First-principles data

We ran HSE12s on a substitutional iron impurity at the cobalt site (FeCo) (site 5 of 5) in hexagonal intermetallic RuIr₂Co₉ (space group P6̄m2, No. 187) (11.1% Fe doping) (remark: doubtful: the cells may be in different spin or electronic states, so their differences needn't come from the stated change) and found that its N(E) within ~0.4 eV of E_F is 0.437 states/eV per atom, its spin polarization around the Fermi energy is -16.21 % and its net μ_spin per cell is 20.96 Bohr magnetons.